Computed values

[GFN1-xTB (tight binding)] tetragonal ordered PtSe0.5S0.5 (P4_2): alloy formation enthalpy from the P42/m parent compounds PtS and PtSe = 11.45 meV atom⁻¹
[DFT-PBEsol] monoclinic MnFe3Co10 (Pm) (remark: doubtful): calculated bandgap = 0.0 eV
[DFT-HSE06] LuHOSe (P21/m), (100) surface, 10.1 Å film: ionization potential = 5.7 eV
[PBEsol+DMFT] hexagonal Co5Ni(10-10) slab (P-62m), t_film = 7.4 Å: maximum dynamically screened moment of a d shell in the paramagnetic state = 1.610 μ_B, maximum equal-time d-shell moment = 1.877 μ_B, m*/m_band = 4.021